SevenNet-l3i5 (machine-learned potential) run on CsLaSb2O7 (space group P4/mmm) finished: arithmetic mean of the Voigt and Reuss shear moduli = 38.23 GPa, aggregate Young's modulus Y (VRH) = 97.46 GPa, C11 = 188.7 GPa, C12 = 23.80 GPa, C13 = 41.65 GPa, C33 = 88.14 GPa
MACE-MPA-0 (machine-learned potential) run on trigonal Ti₄CN₃ (space group P3̄m1, #164) finished: average volume per atom = 9.9 Å³ per atom
DFT-PBEsol run on monoclinic SnGeSi₆O₁₆ (space group C2, #5), +2% (010) biaxial strain finished: theoretical smallest valence-to-conduction band gap at the same k-point = 3.909 eV
PET-OMAD-S (machine-learned potential) run on trigonal In₂Ga₃YN₆ (space group P3m1, #156) finished: average volume per atom = 13.8 Å³ per atom